Crystal  Symmetry  Method  E_surf [J/m²]
VMnC (110)  P4/mmm  DFT (r2SCAN)  1.80
MgPtTe (110)  F-43m  r²SCAN+rVV10  0.82